Computed values

NbWS2Se2 (P3m1), neutral Nb-on-W antisite, 24-atom cell, from the pure elements by DFT-LDA (remark: doubtful: it includes the strain energy of another functional's geometry) -> formation energy -1.0 eV
tetragonal YMgBiSb (P4/nmm, #129), neutral vacant magnesium site, 32 atoms per supercell, pure elements as reference by MACE-MPA-0 (machine-learned potential) -> formation energy -0.1 eV
monoclinic Zr₆CN₅ (P2/m, #10), neutral vacant zirconium site (site 2 of 4), 24 atoms per supercell, pure elements as reference by SevenNet-l3i5 (machine-learned potential) -> formation energy 3.9 eV
trigonal Hg₃SeTe₂ (P3m1, #156), neutral antisite mercury on the tellurium sublattice (site 2 of 2), 24 atoms per supercell, pure elements as reference by DFT-LDA (remark: doubtful: it includes the strain energy of another functional's geometry) -> formation energy 1.4 eV
WC-type TaC, neutral vacant tantalum site, supercell of 36 atoms, under tantalum-rich conditions by r2SCAN+SOC (remark: doubtful: it includes the strain energy of another functional's geometry) -> formation energy 3.9 eV
tetragonal HfN (I4/mmm, #139), neutral vacant hafnium site, 32-atom supercell at +0.75% equibiaxial strain parallel to (001), N-rich growth conditions by DFT (PBE) -> formation energy -1.5 eV
wurtzite ZnS, neutral vacant zinc site, supercell of 36 atoms, under zinc-rich conditions by PBE+D4 (remark: doubtful: it includes the strain energy of another functional's geometry) -> formation energy 4.1 eV
L12 NbZn₃ (Pm3̄m, #221), neutral vacant zinc site, supercell of 32 atoms, under zinc-rich conditions by PET-MAD-S 1.6 (machine-learned potential) -> formation energy 2.0 eV
monoclinic Sn₃GeSi₂N₈ (Pm, #6), neutral antisite tin on the silicon sublattice (site 2 of 2), 28 atoms per supercell, pure elements as reference by LAK (remark: doubtful: it includes the strain energy of another functional's geometry) -> formation energy 3.5 eV
monoclinic Sn₅C₄Ge (Cm, #8), neutral vacant carbon site (site 4 of 4), 30 atoms per supercell, pure elements as reference by rVV10 -> formation energy -0.9 eV
trigonal InGa₇N₈ (P3m1, #156), neutral vacant nitrogen site (site 7 of 8), 48 atoms per supercell, pure elements as reference by DFT-LDA -> formation energy 4.2 eV
hexagonal La₂Al₂I (P6₃/mmc, #194), neutral iodine self-interstitial, 40 atoms per supercell, pure elements as reference by DFT (r2SCAN) (remark: doubtful) -> formation energy 0.6 eV
galena (PbS) (Fm-3m), neutral Li interstitial, 32-atom cell, Pb-rich by DFT (PBE) (remark: doubtful: it includes the strain energy of another functional's geometry) -> formation energy -0.2 eV
wurtzite AlN (P63mc), neutral H interstitial, 36-atom cell, Al-rich by DFT (PBE) -> formation energy 2.9 eV
α-AgGaO₂ (R3̄m, #166), neutral oxygen self-interstitial, 28 atoms per supercell, pure elements as reference by DFT (PBEsol) -> formation energy 2.1 eV
Al7Mo (Pm-3), neutral C interstitial, 32-atom cell, from the pure elements by optB86b-vdW (remark: doubtful: it includes the strain energy of another functional's geometry) -> formation energy 1.2 eV
HfGeO4 (I41/a), neutral O vacancy, 24-atom cell, from the pure elements by DFT (r2SCAN) (remark: doubtful: it includes the strain energy of another functional's geometry) -> formation energy 4.5 eV
anatase TiO₂ (I4₁/amd, #141), neutral vacant oxygen site, supercell of 30 atoms, under oxygen-rich conditions by DFT (r2SCAN) (remark: doubtful: it includes the strain energy of another functional's geometry) -> formation energy 5.5 eV
tetragonal InLiO (P4/mmm, #123), neutral antisite indium on the lithium sublattice, biaxial ε∥ = -1.5%, (001) plane in the ordered lattice's basis, cell size 24 atoms, μi at pure-element values by SCAN (remark: doubtful: the cell isn't fully relaxed) -> formation energy 1.7 eV
monoclinic TiPtSe₂Te₂ (Pm, #6), neutral titanium self-interstitial, 24 atoms per supercell, pure elements as reference by rev-vdW-DF2 (remark: doubtful: it includes the strain energy of another functional's geometry) -> formation energy -0.2 eV
rhombohedral ScInGa₂O₆ (R3, #146), neutral antisite indium on the scandium sublattice, 40 atoms per supercell, pure elements as reference by DFT (PBEsol) -> formation energy 4.8 eV
orthorhombic HfZr₃O₈ (Amm2, #38), neutral vacant zirconium site (site 2 of 2), 24 atoms per supercell, pure elements as reference by rSCAN (remark: doubtful: it includes the strain energy of another functional's geometry) -> formation energy 18.6 eV
tetragonal Cu₂O (P4₂/nnm, #134), neutral vacant copper site, 24-atom supercell at +0.8% equibiaxial strain parallel to (001), Cu-rich growth conditions by DFT (PBEsol) -> formation energy 0.5 eV
orthorhombic CuInPI (I2₁2₁2₁, #24), neutral vacant copper site, 32 atoms per supercell, pure elements as reference by DFT-LDA (remark: doubtful: it includes the strain energy of another functional's geometry) -> formation energy 0.9 eV
WSeTe (P-6m2), neutral W interstitial, 24-atom cell, from the pure elements by DFT-LDA (remark: doubtful: it includes the strain energy of another functional's geometry) -> formation energy 3.9 eV
Pb3ZrTi2O9 (P4mm), neutral O vacancy (site 6 of 6), 30-atom cell, from the pure elements by vdW-DF-cx (remark: doubtful: it includes the strain energy of another functional's geometry) -> formation energy 5.5 eV
trigonal Au₃AgIn (P3m1, #156), neutral vacant gold site (next to 2 Ag, 6 Au and 3 In), 30 atoms per supercell, pure elements as reference by PET-OMAD-S (machine-learned potential) -> formation energy 0.8 eV
trigonal NbWSSe₃ (P3m1, #156), neutral antisite niobium on the tungsten sublattice, 24 atoms per supercell, pure elements as reference by PET-MAD-S 1.6 (machine-learned potential) (remark: doubtful: it includes the strain energy of another functional's geometry) -> formation energy -1.1 eV
InGaAl2Sb4 (Pm), neutral Sb-on-Ga antisite, 32-atom cell, from the pure elements by DFT (PBEsol) -> formation energy 1.5 eV
trigonal CdH₂O₂ (P3̄m1, #164), neutral vacant hydrogen site, 30 atoms per supercell, pure elements as reference by rev-vdW-DF2 -> formation energy 2.8 eV
trigonal CdZnSSe (P3m1, #156), neutral cadmium self-interstitial, biaxial ε∥ = +1%, (0001) plane in the ordered lattice's basis, cell size 36 atoms, μi at pure-element values by PET-OMAD-S+D3(BJ) (machine-learned potential) -> formation energy 2.0 eV
tetragonal CsK₂RbI₂Br₂ (I4̄m2, #119), neutral vacant potassium site (next to 4 Br and 2 I), 32 atoms per supercell, pure elements as reference by DFT (PBEsol) -> formation energy 4.5 eV